Formula; Functional; Remark; Static dielectric constant ε0
ZnO-SnO2-Ga2O3 glass (30.1 mol% SnO2 and 3.6 mol% Ga2O3, balance ZnO); DFT (r2SCAN); a learned potential made the glass; 14.576
In0.56Ga0.3Zn0.14O1.43 glass; DFT (r2SCAN); a learned potential made the glass; 14.016